First-principles data

r²SCAN with a full core hole run on amorphous InGaZnO4 cooled from the melt at 270 K/ps, O atom (neighbours Zn at 1.91 Å (which has 4 O), Zn at 1.95 Å (3 O), Zn at 2.05 Å (4 O), In at 2.23 Å (5 O); 2.68 Å from the defect) at an O vacancy (charge 0; the missing O was bonded to 2 In, 1 Ga and 1 Zn; nearest metals Ga at 1.6 Å, In at 1.9 Å, Zn at 2.0 Å, In at 2.3 Å and In at 3.6 Å) (remark: such values missed their lab check; a learned potential made the glass) finished: defect-induced shift of the same atom's O K-edge onset = -0.10 eV, O K-edge NEXAFS centroid shift referenced to the same atom without the defect = -0.05 eV